formula	space group	system	functional	remark	result
Si3N4 on polar-face Al0.25Ga0.75N	-	mean line of the regular N atoms inside the Al0.25Ga0.75N in a stack	r²SCAN ΔSCF on HSE06 geometries	one small model of the interface	core-level N 1s binding energy (from the valence band maximum of Al0.25Ga0.75N, calibrated to one measured line) 395.48 eV
zinc-blende Si0.5Ge0.5	F-43m	substitutional Co impurity at the Si site, an ordered alloy, net spin 1 μB at charge 0 and 2 μB at charge -1	DD-r²SCAN	may be a broken-symmetry spin state; the carrier changes its orbital on the way; such barriers missed their lab check, and real ones can be far lower	Marcus capture barrier (electron capture at charge 0) 1.75 eV
polar o-HfO2 co-doped on the cation sublattice with Al (3.12%) and Ta (3.12%)	-	stress-free, one quasi-random Hf30AlTaO64 cell, single domain, axis 1 the long one and 3 along the polarization as counted from fluorite	DFT-r2SCAN	not checked against measurements	elastic constant C44 93 GPa; elastic constant C55 86 GPa; elastic constant C66 128 GPa
amorphous InGaZnO4 bearing 6.9 OH groups per square nanometer	-	Ga atom (in Cl2Ga; bonded to 2 Cl, and to 2 O of the surface) of reacted GaCl3 (split into Cl2Ga (on O) and Cl (on Zn)), coverage 0.86 per nm²	HSE06 ΔSCF on r²SCAN+rVV10 geometries	its lab check passed, but had no case like this; one small patch, and a learned potential made the glass; the surface is metastable, as it has a lower form; other products may be lower	core-level Ga 2p3/2 binding-energy shift (relative to the substrate's own line) 1.72 eV
bare Rh(111)	-	Cl atom (in Cl5W; bonded to W) of reacted WCl6 (split into Cl5W (on Rh) and Cl (on Rh)), coverage 1.01 per nm²	RPBE ΔSCF on r²SCAN+rVV10 geometries	its lab check passed, but had no case like this; other products may be lower; a charge-transfer final state, so the main line may lie higher	core-level Cl 2p3/2 binding energy (from the Fermi level, calibrated to one measured line) 197.74 eV
reaction MoH2Cp2(g) + 10 H2O(g) → Mo(s) + 10 CO(g) + 16 H2(g)	-	-	r²SCAN+rVV10//rev-vdW-DF2	this method missed its lab check, putting depositions too far uphill	electronic reaction energy 17.53 eV; reaction free energy with each gas at 1 bar (200 °C) 4.79 eV; reaction free energy with each gas at 1 bar (300 °C) 2.81 eV; reaction free energy with each gas at 1 bar (400 °C) 0.79 eV
amorphous oxide with a metal composition of In:Ga:Zn = 2:2:1	-	Ga atom (bonded to 6 O at 1.88 to 2.16 Å), defect-free, quenched sample 5	r²SCAN with semicore states	such values missed their lab check; a learned potential made the glass	quadrupole coupling C_Q of ⁷¹Ga -26.1 MHz
β-Si3N4(0001) surface with OH and NH densities of 6.0 and 6.0 nm⁻², respectively	-	reaction O-H* + HfCl4 → O-HfCl3* + HCl at a full inhibitor layer of (dimethylamino)trimethylsilane (bound by SiMe3(NMe2) + H* → SiC3H9* + C2H7N; 2.0 per nm²), 1.50 nm² cell, gas at 10 Pa	transition-state theory on r²SCAN+rVV10	not checked against measurements; from a constrained structure, not a true saddle; the slab has a lower form; with estimated vibrations	log10 of the net rate per site in s⁻¹, ignoring competing reactions (150 °C) -11.2; log10 of the net rate per site in s⁻¹, ignoring competing reactions (250 °C) -9.2; log10 of the net rate per site in s⁻¹, ignoring competing reactions (350 °C) -7.9
Sc-terminated ScSi(010) with subsurface interstitial H	-	axes c < a < b, 1.7 H atoms/nm², most stable site 2.15 to 4.3 Å deep	rev-vdW-DF2	-	vibrational frequency of H in the fixed host (lowest of three modes) 801 cm⁻¹; vibrational frequency of H in the fixed host (middle of three modes) 846 cm⁻¹; vibrational frequency of H in the fixed host (highest of three modes) 867 cm⁻¹
the aqueous cleavage of the Si-O bond of SiF3-OAs(OH)2 (a cluster model of arsenic-doped oxide) by HF2⁻	-	3 further explicit waters, etchant at 1 mol/L, associative path	PBE0-D3(BJ)/SMD//B3LYP-D4	this method missed its lab check; the change with temperature is unreliable	log10 of the Eyring rate per bond in s⁻¹ (80 °C, 1 mol/L of etchant) 5.9
single H2O inserted into amorphous In-Ga-Zn oxide (2:1:2 cation ratio) as an intact molecule or an OH pair	-	at a site beside a void where it rests at charge 0 as two hydroxyls, with O bonded to In at 2.19 Å, Zn at 2.24 Å, In at 2.28 Å, and O bonded to Zn at 2.07 Å, Zn at 2.15 Å, In at 2.23 Å	DD-PBE0	a learned potential made the glass; not checked against measurements, and a related check on crystals missed; one site in one model	energy as two hydroxyls less that as the whole molecule -0.07 eV
4H-SiC	-	Ni interstitial, 4H polytype, charge +1, spin 1/2, about Cs symmetry, nucleus: Si with 4 C at 1.85 to 1.89 Å, 3.74 Å from the atom with the most spin	PBEsol on HSE06 geometries	-	net spin on the atom (in its Voronoi cell) 0.006 electrons
SiF3I* on Si-terminated NiSi2(111)	-	-	r²SCAN+rVV10//rev-vdW-DF2	the same calculation in rev-vdW-DF2 missed its lab check	adsorption energy (negative if bound) -0.37 eV; formation energy (against HF(g), SiH4(g), HI(g) and H2(g)) -5.10 eV
the gas-phase dissociation CH3Cl⁺ → CH2Cl⁺ + H	-	-	ωB97M-V//ωB97X-D3(BJ)	not checked against measurements	dissociation energy at 0 K 1.75 eV
free pair of neutral oxygen and strontium atoms	-	lowest electronic state found	scalar-relativistic r²SCAN	-	highest occupied orbital energy (0.15 Å apart) -4.38 eV; highest occupied orbital energy (0.2 Å apart) -4.32 eV; highest occupied orbital energy (0.25 Å apart) -4.42 eV; highest occupied orbital energy (0.3 Å apart) -4.13 eV; highest occupied orbital energy (0.35 Å apart) -3.54 eV; highest occupied orbital energy (0.4 Å apart) -4.59 eV
Si(100)-2×1:H, with a single H on every dimer atom	-	reaction Si-H* + MoO2Cl2 → Si-MoO2Cl* + HCl at a full inhibitor layer of butylphosphonic acid (bound by BuPO3H2 + H* → PC4H10O3* + H2; 5.1 per nm²), 1.18 nm² cell, gas at 10 Pa	transition-state theory on optB88-vdW//r²SCAN+rVV10	not checked against measurements; from a constrained structure, not a true saddle; other bonds change too; with estimated vibrations	log10 of the rate constant of the reaction from the adsorbed state in s⁻¹ (400 °C) -22.6
antipolar o-phase of HfO2 with space group P 2_1/b 2_1/c 2_1/a (Pbca)	-	clamped to the polar phase's (111) plane at +3% biaxial strain, in its own lowest orientation	DFT-PBEsol	not checked against measurements	shortest edge of the pseudocubic cell 5.069 Å; middle edge of the pseudocubic cell 5.100 Å; longest edge of the pseudocubic cell 5.284 Å
Au	Fm-3m	jump of one solute Mg atom into a neighboring Au vacancy, 2.92 Å jump with fractional vector 0, 0.5, 0.5	RPBE + a wind-force scattering model	the same calculation in r2SCAN missed its lab check; the calculated sign isn't robust	electron-wind coefficient K, the wind's effective charge times the resistivity (negative if pushed along the electron flow) (current along the jump) -8 μΩ cm
dissociation of gas-phase WOBr⁺ into WBr⁺ and O	-	-	ωB97M-V//ωB97X-D3(BJ)	not checked against measurements	dissociation energy at 0 K 6.82 eV
splitting of chemisorbed NH3 into adsorbed NH2 and a hydrogen adatom on Si-terminated TaSi2(10-12)	-	-	rev-vdW-DF2	-	N-H distance in the transition state (breaking bond) 1.54 Å; magnitude of the transition state's imaginary frequency (rigid slab) 1146 cm-1; net Bader charge on the adsorbate in the transition state -0.63 e; zero-point correction to the forward barrier -0.22 eV
C2H4* → CH2CH* + H* on Ru(10-15)	-	-	rev-vdW-DF2	-	C-H distance in the transition state (breaking bond) 1.68 Å; magnitude of the transition state's imaginary frequency (rigid slab) 813 cm-1; net Bader charge on the adsorbate in the transition state -0.35 e; zero-point correction to the forward barrier -0.14 eV
interstitial O atom in a TiN(001)/amorphous Al2O3/TiN(001) structure with 5.2 O/nm² added	-	3.2 Å inside the electrode from interface 1, 8.6×10¹³ per cm²	DFT-r2SCAN	one site in one model; only its sign was checked against measurements	shift of the electron barrier (positive if the effective work function rises) -0.06 eV
gaseous RuF2(CO)4	-	name: tetracarbonyldifluororuthenium	ωB97M-V//ωB97X-D3(BJ)	not checked against measurements	vertical ionization energy 9.83 eV; adiabatic ionization energy 9.17 eV; vertical electron affinity 0.50 eV; adiabatic electron affinity (the anion is in loosely held pieces) 1.52 eV; anion vertical detachment energy (the anion is in loosely held pieces) 3.05 eV
wet-chemical oxidation of SiGe by aqueous peracetic acid as modeled at the Si-H bond of the SiH(GeH3)F-H cluster	-	3 further explicit waters, etchant at 1 mol/L, multistep oxidation	r²SCAN-D4/SMD//B3LYP-D4	this method missed its lab check	Gibbs energy of the reactant complex relative to the separated reactants (25 °C) 23.9 kJ/mol; Gibbs energy of the first transition state relative to the separated reactants (Si-O forms and H transfer, 25 °C) 29.0 kJ/mol; Gibbs energy of the intermediate relative to the separated reactants (adduct, 25 °C) 29.5 kJ/mol; Gibbs energy of the second transition state relative to the separated reactants (H-O forms, Si-H breaks, O-O breaks and H transfer, 25 °C) 43.0 kJ/mol; Gibbs energy of the product complex relative to the separated reactants (25 °C) -420.7 kJ/mol